Calculated properties

At the r²SCAN+U level, monoclinic Ta₂VO₆ [C2/m] shows a size of the spin moment per vanadium atom with spin-orbit interaction included of 2.26 μ_B.
According to HSE06 hybrid DFT, monoclinic C₁₂H₈N₆ [P2₁/c] has a computed E_gap of 2.9 eV.
At the r2SCAN meta-GGA level, InGa2Sn4 [Cmmm] shows a modulus of rigidity of 10.9 GPa, a Young's modulus of elasticity of 30.4 GPa, a Poisson ratio of 0.39, a crystal density of 6.81 g/cm3, an inverse volume compressibility of 46.6 GPa and an elastic anisotropy (universal index) of 1.8.
At the r²SCAN+rVV10 level, rhombohedral Rb₃Sc₃NpS₈ [R-3m] shows an average Bader volume of Rb of 27.2 Å³, an average Bader volume of Sc of 10.3 Å³, an average Bader volume of Np of 18.7 Å³ and an average Bader volume of S of 31.3 Å³.